DFT results

MgZnGe2P4 (I-4); HSE06; formation energy: -0.3 eV/atom
PbLa2Te4 (I-42d); r2SCAN; formation energy: -1.4 eV/atom